DFT results

AuAg2 [P-3m1], (0001) surface, 21.7 Å film by PET-OMat-S (machine-learned potential) → surface energy 0.78 J/m²